First-principles data

Crystal	Symmetry	Case	Theory	Remark	Result
Fe3(PO4)2·8H2O	C2/m, monoclinic	-	r²SCAN+U+rVV10	-	bulk modulus K 50 GPa
Sr9Cu2Zn4O14	C2/m	-	HSE06	-	heat of formation -2.21 eV atom⁻¹
Mn4ZrHf	P63mc, hexagonal	-	r2SCAN	-	largest site-resolved magnetic moment 3.30 Bohr magnetons; saturation magnetization 0.00 T; modulus of the electron spin polarization P(EF) 0.00 %; energetic preference for ferromagnetism over the lowest-lying alternative ordering -173 meV per magnetic atom
NiTh2Si2	C2/m, monoclinic	-	r2SCAN	-	bulk modulus K 105 GPa
AuMn7N2	P4/mmm, tetragonal	-	r2SCAN	-	largest site-resolved magnetic moment 4.23 Bohr magnetons; saturation magnetization 1.54 T; modulus of the electron spin polarization P(EF) 19 %; energetic preference for ferromagnetism over the lowest-lying alternative ordering -129 meV per magnetic atom
HPOI3AsF6	Pnma, orthorhombic	-	r²SCAN+rVV10	-	heat of formation -1.58 eV atom⁻¹
CrB-type TaB	-	-	r2SCAN	-	heat of formation -0.88 eV atom⁻¹
V2GaO4	I41/amd, tetragonal	-	r²SCAN+U	-	net magnetic moment μ 0.00 μB per atom
CaCo2As2	I4/mmm	-	r2SCAN	not an altermagnet	current spin polarization P (maximized over direction) 0.00 %; largest altermagnetic band splitting 0.00 eV; average altermagnetic spin splitting 0.000 eV
Ca3Si8P14	P21/c	-	r2SCAN	-	shear modulus 38 GPa; Young modulus 93 GPa
Pd2Ti(103)	I4/mmm, tetragonal	-	r2SCAN	-	surface energy per unit area 1.87 J/m^2
Ti5Fe7O18	P1, triclinic	transition: Curie	HSE06 fit to orders	-	MFA Curie temperature from a fit to magnetic orderings calculated with HSE06 309 K; θCW (HSE06, fit to magnetic configurations) -127 K; HSE06 spin-wave bandwidth from exchange constants fitted to magnetic orderings 55 meV; spin stiffness D (HSE06, fit to magnetic orderings) 44 meV Å²
FeSi-type RuSi	-	-	r2SCAN	-	shear modulus 113.6 GPa; Young modulus 291 GPa
Mg5GdSb4	P-3m1, trigonal	-	r2SCAN	-	calculated VBM–CBM gap 0.00 eV
Cu3In	P63/mmc	-	r2SCAN	-	theoretical density 9.18 g/cc; decomposition energy ΔEd (compound minus competing phases) 21 meV/atom; cohesive energy 3.53 eV atom⁻¹; D(EF) 0.32 per eV per atom
phase II Na2SO4	-	-	HSE06	-	calculated smallest direct band-gap energy Eg,dir 7.22 eV